Computed values

We ran HSE06 ΔSCF on r2SCAN geometries on an O atom (neighbours Ga at 1.84 Å (which has 4 O), Ga at 1.87 Å (5 O), In at 2.09 Å (5 O); 2.75 Å from the defect) at an O vacancy holding one H (charge +1; as H on metal; the missing O was bonded to 1 In, 1 Ga and 1 Zn; nearest metals Ga at 2.0 Å, In at 2.3 Å, Zn at 2.5 Å, Ga at 2.8 Å and Ga at 3.2 Å) in amorphous InGaZnO4 (a-InGaZnO4) (remark: not checked against measurements; a learned potential made the glass; without the cell's charged background, about 0.2 eV higher per unit of positive charge) and found that its O 1s XPS binding energy shift vs. the mean over O atoms in the defect-free film is 0.37 eV.